DFT results

Within HSE, oxygen interstitial near the heterointerface of an amorphous Al2O3 film on amorphous In3GaZn2O8 (2.6 Å into amorphous In3GaZn2O8 from interface 2, bonded to 1 O + 1 Zn at charge +1 and to 1 Ga + 1 In + 1 Zn at charge -2) (remark: one site in one model) is found to have a net spin moment (charge state +1) of 1 μB, a length of the O atom's shortest bond, to O (charge state +1) of 1.293 Å, an intrinsic atomic orbital (IAO) charge of the O atom (charge state +1) of -0.29 e and a largest Hirshfeld spin of one atom, on O (charge state +1) of 0.50 μB.
Mo-doped ZnO (P63mc, 1.39% of Zn sites substituted, 5.9×10²⁰ cm⁻³) (periodic doping, neutral charge state, lattice vectors held at pristine r2SCAN values, 3m symmetry at the dopant, SOC off) was studied in TASK on r2SCAN geometries (remark: not checked against measurements), where its shift on doping of the lowest level into which the valence band edge splits (majority spin) equals -0.301 eV, its spectral weight of the lowest level into which the valence band edge splits (majority spin) equals 14 %, its shift on doping of the second-lowest level into which the valence band edge splits (majority spin) equals 0.042 eV and its spectral weight of the second-lowest level into which the valence band edge splits (majority spin) equals 76 %.